DFT results

orthorhombic GdO₃Sc, +3% [100] uniaxial strain by DFT (r2SCAN) -> largest on-site spin moment 6.917 μ_B, energy difference ΔE with respect to the unstrained lattice 8.374 meV/atom, applied uniaxial stress (σ > 0 for tension) 7.174 GPa
CsInS₂ (R-3m) by MACE-MPA-0 (machine-learned potential) -> mean atomic volume 27.7 Å³/atom
FeO₂ (P4₂nm), +1.6% [100] uniaxial strain by WC -> total magnetic moment per atom 0.00 μ_B/atom
α-Ga₂O₃ (R-3c), ε_biax = +3% in the (10-10) plane by DFT (r2SCAN) -> energy difference ΔE with respect to the unstrained lattice 20.24 meV/atom, average of the two in-plane principal stresses (tension taken as positive) 10.91 GPa